| Formula | Symmetry | Functional | Remark | Electron band mass [m₀] |
|---|---|---|---|---|
| Re2O4Cl5 | P1 | r2SCAN+rVV10 | doubtful | 4.38 |